With LDA, we obtain for Mn incorporated on the Fe sublattice (next to 4 Fe and 4 Ni) in tetragonal Fe6Co2PtNi (P4mm, No. 99) (16.7% Mn-doped) a D(E) averaged from about 0.4 eV below to about 0.4 eV above EF of 1.240 states/eV per atom, a near-EF spin polarization of -21.50 %, a total spin moment per cell of 17.04 μ_B and a largest single-site spin moment (m_max) of 2.591 μ_B. Calculations on trigonal Ir5Co9 (P3m1, No. 156) with r2SCAN yield a D(E) averaged from about 0.4 eV below to about 0.4 eV above EF of 0.858 states/eV per atom, a near-EF spin polarization of -37.10 % and a largest single-site spin moment (m_max) of 2.110 μ_B. With r2SCAN+SOC, we obtain for a neutral Zn interstitial in La2Pd5Zn2 (P4/mmm) (36-atom cell) a D(E) averaged from about 0.4 eV below to about 0.4 eV above EF of 0.396 states/eV per atom. Calculations on monoclinic Hf2TiN2 (C2/m, No. 12) with r2SCAN yield a D(E) averaged from about 0.4 eV below to about 0.4 eV above EF of 0.413 states/eV per atom. With r2SCAN+rVV10, we obtain for trigonal ordered Hf1.5Zr0.5N (P-3m1, No. 164) a D(E) averaged from about 0.4 eV below to about 0.4 eV above EF of 0.601 states/eV per atom. Calculations on monoclinic LaRuSn (C2/m, No. 12) with r2SCAN yield a D(E) averaged from about 0.4 eV below to about 0.4 eV above EF of 0.461 states/eV per atom. With r2SCAN+rVV10, we obtain for ZrPdTe4 (P-3m1) a D(E) averaged from about 0.4 eV below to about 0.4 eV above EF of 0.380 states/eV per atom. Calculations on Zr incorporated on the Nb sublattice (site 2 of 2) in trigonal HfNb2V3N6 (P3m1, No. 156) (1 out of 8) with r2SCAN yield a D(E) averaged from about 0.4 eV below to about 0.4 eV above EF of 0.370 states/eV per atom. With r2SCAN+SOC, we obtain for tetragonal La2NiAu3Ge4 (P-4m2, No. 115) a D(E) averaged from about 0.4 eV below to about 0.4 eV above EF of 0.456 states/eV per atom. With HSE06+D3(BJ), we obtain for P incorporated on the S sublattice (site 1 of 6) in trigonal WVS3Se (P3m1, No. 156) (1 out of 18) a D(E) averaged from about 0.4 eV below to about 0.4 eV above EF of 0.118 states/eV per atom, a near-EF spin polarization of -0.30 %, a total spin moment per cell of 6.083 μ_B and a largest single-site spin moment (m_max) of 1.060 μ_B. With PBEsol, we obtain for Pd incorporated on the Pt sublattice (next to 1 Al, 7 Pt and 4 Zn) in orthorhombic Pt5Zn2Al (Pbam, No. 55) (1 out of 20) a D(E) averaged from about 0.4 eV below to about 0.4 eV above EF of 0.381 states/eV per atom. Calculations on a neutral Ag-on-Ni antisite defect (site 3 of 3) in tetragonal La2Ni4AgP3 (P-4m2, No. 115) (30-atom supercell) with r2SCAN yield a D(E) averaged from about 0.4 eV below to about 0.4 eV above EF of 0.504 states/eV per atom. With r2SCAN, we obtain for La2Cr2C3 (C2/m) a D(E) averaged from about 0.4 eV below to about 0.4 eV above EF of 0.642 states/eV per atom. With r2SCAN+rVV10, we obtain for Ni incorporated on the Ag sublattice (site 3 of 5) in trigonal Ag5In3 (P3m1, No. 156) (1 out of 20) a D(E) averaged from about 0.4 eV below to about 0.4 eV above EF of 0.370 states/eV per atom. Calculations on La2Pt2In (P4/mbm) with vdW-DF-cx yield a D(E) averaged from about 0.4 eV below to about 0.4 eV above EF of 0.635 states/eV per atom. With r2SCAN, we obtain for Se substituting for S (3-fold site) in Mo4GaS8 (F-43m) (12.5% Se) (remark: doubtful: the cells may differ in a second way, such as a distortion that only some of them made, so their differences needn't come from the stated change) a D(E) averaged from about 0.4 eV below to about 0.4 eV above EF of 0.406 states/eV per atom.